First-principles data

Q: What does PBE give for TiTa2VO8 (P2/m)?
A: The density of states within about 0.4 eV of the Fermi level is 0.448 states/eV per atom, the spin polarisation near the Fermi level is 62.04 % and the largest spin moment on one atom is 1.986 μB.

Q: What does PBEsol give for neutral interstitial O (O$_{i}$) in Ga$_{2}$AlN$_{2}$P (#156) (36-atom cell)?
A: The density of states within about 0.4 eV of the Fermi level is 0.094 states/eV per atom.